Simulation summary

CHOH* on Ni/Si-terminated NiSi(111) by optB88-vdW//rev-vdW-DF2 (remark: the same calculation in rev-vdW-DF2 missed its lab check) => formation energy (against CH4(g), H2O(g) and H2(g)) 1.20 eV
interstitial F in amorphous In-Ga-Zn-O with an In:Ga:Zn atomic ratio of 1:3:6, site of a twofold-coordinated fluoride anion at charge -1, F–In distances of 2.13 and 2.21 Å, Fermi energy at the conduction band edge, with respect to ½F<sub>2</sub> by HSE06 (relaxed in HSE06) (remark: a learned potential made the glass; not checked against measurements; one site in one model) => formation energy (charge -1) -4.27 eV
CH<sub>2</sub>CCHCCH<sub>2</sub> adsorbed on the ScSi (010) face terminated by scandium and silicon (c axis shortest, b axis longest) by RPBE//rev-vdW-DF2 (remark: the same calculation in rev-vdW-DF2 missed its lab check) => formation energy (against CH4(g) and H2(g)) 7.02 eV
interstitial O in amorphous In-Ga-Zn-O with an In:Ga:Zn atomic ratio of 1:4:1, peroxide site, bond lengths at q = 0: O–In 2.19 and 2.19 Å on one end, O–Ga 1.87 Å and O–In 2.27 Å on the other, E<sub>F</sub> = E<sub>C</sub>, μ_O = ½E(O<sub>2</sub>) by HSE06 (remark: a learned potential made the glass; not checked against measurements, and a related check on crystals missed; one site in one model) => formation energy (charge 0) 0.44 eV
MoO(CH3)F3 adsorbed on Mo(110) by RPBE//rev-vdW-DF2 (remark: the same calculation in rev-vdW-DF2 missed its lab check; some starts fell apart, so it may be short-lived) => formation energy (against Mo(s), CH4(g), HF(g), H2O(g) and H2(g)) -1.94 eV
CHCHCCHCHO adsorbed on Cu(111) by optB88-vdW//rev-vdW-DF2 (remark: the same calculation in rev-vdW-DF2 missed its lab check) => formation energy (against CH4(g), H2O(g) and H2(g)) 7.24 eV
CH<sub>3</sub>C(O)<sub>2</sub>CHC(CH<sub>3</sub>)O(ads) on Ni(111) by RPBE//rev-vdW-DF2 (remark: the same calculation in rev-vdW-DF2 missed its lab check; some starts fell apart, so it may be short-lived) => formation energy (against CH4(g), H2O(g) and H2(g)) 8.24 eV
substitutional hydrogen on an oxygen site, H_O, in amorphous indium gallium zinc oxide (In:Ga:Zn = 4:1:1), site neighbors: 3 × In and 1 × Ga, 3-site mean, Fermi level: CBM, references: ½O<sub>2</sub>, ½H<sub>2</sub> by HSE06 (remark: a learned potential made the glass; not checked against measurements) => formation energy (charge +1) 2.73 eV
MoBr/MoSi<sub>2</sub>(112) adsorption system (tetragonal phase, Si-terminated, 7.3 Si/nm² preadsorbed), supercell area of 1.24 nm² by optB88-vdW//rev-vdW-DF2 (remark: the same calculation in rev-vdW-DF2 missed its lab check on clean surfaces; the search may have missed a lower arrangement of the layer) => formation energy (against Mo(s), HBr(g) and H2(g)) -1.51 eV, change in adsorption energy from the clean surface (positive if weaker) 0.10 eV
near-interfacial H_i defect in an a-HfO<sub>2</sub>/a-InGaZnO<sub>4</sub> stack, z = 1.0 Å into a-InGaZnO<sub>4</sub> (z = 0 at interface 1), nearest bonded atoms 1 O at q = +1, 1 In and 1 Zn at q = -1, ε<sub>F</sub> = ε<sub>VBM</sub> of a-InGaZnO<sub>4</sub>, μ set by molecular H<sub>2</sub> by HISS (remark: one site in one model; not checked against measurements) => formation energy (charge +1) -3.86 eV, formation energy (charge -1) 4.13 eV
interstitial F in amorphous InGaZnO4 (cooled at 3 K/ps), at a site where it rests at charge -1 as a fluoride ion, with F bonded to Zn at 1.96 Å, Zn at 2.02 Å, Ga at 2.28 Å, Fermi level at the conduction band minimum, against ½F2 by HSE06 (remark: a learned potential made the glass; not checked against measurements; one site in one model; includes a lasting rearrangement of the glass) => formation energy (charge -1) -2.62 eV
an interstitial N2 molecule in amorphous In-Ga-Zn oxide (In:Ga:Zn = 3:1:1), at a site beside a void where it rests at charge 0 as an N2 molecule, with N bonded to no metal, and N bonded to no metal, Fermi level at the conduction band minimum, against N2 gas by HSE06 (relaxed in HSE06) (remark: a learned potential made the glass; not checked against measurements; without dispersion; one site in one model) => formation energy (charge 0) 1.03 eV
CH3C(C)CCH3 adsorbed on Ru(0001) by optB88-vdW//rev-vdW-DF2 (remark: the same calculation in rev-vdW-DF2 missed its lab check) => formation energy (against CH4(g) and H2(g)) 3.55 eV
surface-bound CH<sub>3</sub>C(CH)CH<sub>3</sub> on (001)-oriented, Mo/N-terminated beta-phase Mo<sub>2</sub>N by RPBE//rev-vdW-DF2 (remark: the same calculation in rev-vdW-DF2 missed its lab check; some starts fell apart, so it may be short-lived) => formation energy (against CH4(g) and H2(g)) 3.94 eV
O-vacancy defect near the Al<sub>2</sub>O<sub>3</sub>–4H-SiC(0001) interface, 5.9 Å into the amorphous Al2O3 from interface 1, the Si face, (0001), of 4H-SiC against Al2O3, at a site bonded to 3 Al, Fermi level at the VBM of 4H-SiC, against O2 molecules by r²SCAN (remark: one site in one model; includes a wider rearrangement of the stack; not converged with the cell's size; a lower structure may be missing; not checked against measurements) => formation energy (charge +2) 2.98 eV
Cl_O in a-In<sub>2</sub>O<sub>3</sub>, O site, d(In–O) = 2.04, 2.05, 2.10 Å in the defect-free cell, E<sub>F</sub> = E<sub>CBM</sub>, chemical potentials from ½Cl<sub>2</sub> and ½O<sub>2</sub> by HSE06 (relaxed in HSE06) (remark: a learned potential made the glass; not checked against measurements; one site in one model; may include the glass's own relaxation; includes a lasting rearrangement of the glass) => formation energy (charge +1) 1.22 eV
an interstitial O2 molecule in amorphous In-Ga-Zn oxide (In:Ga:Zn = 2:1:1), at a site beside a void where it rests at charge 0 as a triplet O2 molecule, with O bonded to In at 2.61 Å, and O bonded to Zn at 2.30 Å, Fermi level at the conduction band minimum, against O2 gas by DD-PBE0 (remark: a learned potential made the glass; not checked against measurements, and a related check on crystals missed; without dispersion; one site in one model; includes a lasting rearrangement of the glass) => formation energy (charge -1) 0.24 eV, formation energy (charge -2) -0.79 eV
cyclo[C(CH<sub>2</sub>CH<sub>3</sub>)(Si)CHCHCHCH]* on Ni-terminated δ-Ni<sub>2</sub>Si(100) (b < a < c setting) by RPBE//rev-vdW-DF2 (remark: the same calculation in rev-vdW-DF2 missed its lab check) => formation energy (against CH4(g), SiH4(g) and H2(g)) 7.10 eV
substitutional N on the O site in amorphous In-Zn-O (In:Zn = 1:5), O site originally coordinated by three Zn (1.96, 1.98, 2.00 Å) and one In (2.23 Å), E<sub>F</sub> at the CBM, referenced to ½N<sub>2</sub> and ½O<sub>2</sub> by HISS (remark: a learned potential made the glass; not checked against measurements, and a related check on crystals missed; one site in one model) => formation energy (charge +1) 6.19 eV, formation energy (charge -1) 3.90 eV
N<sub>2</sub>_i molecule in a-In-Ga-Zn-O at an In:Ga:Zn atomic ratio of 1:1:4, site beside a cavity, molecular N<sub>2</sub> when q = 0, no metal–N bond at either end, n-type limit with E<sub>F</sub> at the CBM, vs. N<sub>2</sub> gas by DD-PBE0 (remark: a learned potential made the glass; not checked against measurements; without dispersion; one site in one model) => formation energy (charge 0) 0.65 eV
N<sub>2</sub>_i molecule in a-In-Ga-Zn-O at an In:Ga:Zn atomic ratio of 3:2:1, cavity-adjacent site, molecular η¹-N<sub>2</sub> when q = 0, terminal N not metal-coordinated, bound N at r(In–N) = 2.63 Å, E<sub>C</sub> − E<sub>F</sub> = 0, relative to N<sub>2</sub>(g) by DD-PBE0 (remark: a learned potential made the glass; not checked against measurements; without dispersion; one site in one model) => formation energy (charge 0) 1.25 eV
COOH adsorbed on CO-precovered Rh(111) with 9.9 CO per nm², supercell area of 1.01 nm² by r2SCAN+rVV10//rev-vdW-DF2 (remark: the same calculation in rev-vdW-DF2 missed its lab check on clean surfaces; the slab's lower magnetic state isn't used) => formation energy (against H2O(g), CH4(g) and H2(g)) 1.78 eV, change in adsorption energy from the clean surface (positive if weaker) 0.57 eV
CH<sub>2</sub>CHCH<sub>2</sub>(ads) on Ir(211) by optB88-vdW//rev-vdW-DF2 (remark: the same calculation in rev-vdW-DF2 missed its lab check) => formation energy (against CH4(g) and H2(g)) 0.83 eV
SiF<sub>2</sub>N(CH<sub>3</sub>)<sub>2</sub>(ads) on Mo<sub>3</sub>Si(110) with Si termination by r2SCAN+rVV10//rev-vdW-DF2 (remark: the same calculation in rev-vdW-DF2 missed its lab check) => formation energy (against CH4(g), NH3(g), SiH4(g), HF(g) and H2(g)) -2.71 eV